When SiClCH3* dissociation to CH3* + SiCl* on CoSi2(111)-Si is calculated with optB88-vdW//rev-vdW-DF2 (remark: not checked against measurements), the reaction energy (each species adsorbed separately) is 0.28 eV.

We ran RPBE//rev-vdW-DF2 on bond scission in HN(CH3)2* yielding N(CH3)2* + H* on hexagonal MoSi2(10-11) terminated by Si atoms and found that its activation barrier from the adsorbed reactant is 0.85 eV and its energy of the transition state relative to the gas-phase reactant is 0.43 eV.

When the Σ99 (557)[1-10] symmetric tilt grain boundary in diamond-cubic Ge is calculated with r2SCAN (remark: a lower structure may exist; may depend on the cell's size), the radius of the largest interstitial hole, to the nearest nucleus is 3.00 Å.

We ran r²SCAN-D4/SMD//B3LYP-D4 with 12 explicit outer waters on the formation of [NbO(C5H7O2)(OH)2(H2O)] from [NbO(OH)3(H2O)2] and C5H8O2 in aqueous solution with release of 2 H2O (ligand, in any protonation state: acetylacetonate) (remark: not checked against measurements, and ωB97M-V/SMD's mean absolute error on binding constants is 1.8 log units) and found that its log10 of the equilibrium constant at 25 °C is 9.0.